First-principles data

the reaction CH3CH2CH2CH* → CH3CH2CH2C* + H* on Ir(211)
functional: optB88-vdW//rev-vdW-DF2
remark: not checked against measurements
ΔE of reaction with adsorbates at infinite separation: -0.45 eV

production of NH2⁻ plus PH by dissociative attachment of a free electron to vapor-phase PH(NH2)
functional: PBE0-D3(BJ)//ωB97X-D3(BJ)
remark: not checked against measurements; a structure keeps a stray imaginary mode
minimum energy thermochemically required for the reaction at 0 K: 2.75 eV

P21/c monoclinic phase of ZrO2 with Ge dopants occupying 3.12% of cation sites, relaxed lattice parameters and positions (zero stress), one Zr31GeO64 SQS, no configurational averaging
functional: r²SCAN+rVV10
remark: not checked against measurements
ΔE vs. Pca2_1: -30.9 meV per formula unit

surface reaction SiOC(CF3)(CHC(CF3)(O))(ads) → hfac(ads) + Si(ads) on Rh(111), hfac: hexafluoroacetylacetonate
functional: r²SCAN+rVV10//rev-vdW-DF2
remark: the same calculation in rev-vdW-DF2 missed its lab check; the slab's lower magnetic state isn't used
activation energy (E_a) relative to the adsorbed reactant state: 0.80 eV

4H polytype of SiC (P6₃mc) with phosphorus substituted for 6.25% of its silicon atoms (3.0×10²¹ dopants per cm³), ordered neutral k-site dopants, 4 C neighbors, undoped-host lattice (r2SCAN), site sym. 3m, w/o SOC
functional: r2SCAN meta-GGA
remark: the same calculation in HSE06 missed its lab check; another form is close in energy, and other methods may prefer it; the Fermi level is uncertain
height of the Fermi level above the valence band top: 2.968 eV

gas-phase protolysis Ru(C2H5)Cp(CO)2 + HCl → Ru(C2H5)Cl(CO)2 + CpH
functional: PBE0-D3(BJ)//ωB97X-D3(BJ) (ωB97X-V for some structures)
remark: the same calculation in ωB97M-V missed its lab check on activation energies; part of the path wasn't followed, so the barrier may be higher; a lower saddle may exist
activation enthalpy at 298 K relative to the separated reactants on the singlet surface: 109.5 kJ/mol

monoclinic HfO2, silicon–vacancy defect pair (SiHf–VO), charge -1, at a 3-fold site of O, C1 symmetry, atom: the defect's Si, with 2 O and 1 Hf as neighbours
functional: r2SCAN meta-GGA
maximum eigenvalue of the atom's 3×3 on-site Hessian block (all other atoms frozen): 23.5 eV/Å²
middle eigenvalue of the on-site force-constant matrix with all other atoms held fixed: 18.2 eV/Å²
on-site force constant along the softest direction (all other atoms fixed): 7.14 eV/Å²

pristine MgO(100) surface, reaction Mg(CF3COO)2* + 2 H* (on O) → Mg vacancy holding 2 H + Mg(CF3COO)2(g) at a top Mg atom (originally bonded to 5 O), 1.41 nm^2 surface supercell
functional: HSE06-D3(BJ)//r²SCAN+rVV10
remark: not checked against measurements; a state may be metastable
desorption energy of the volatile etch product: 3.82 eV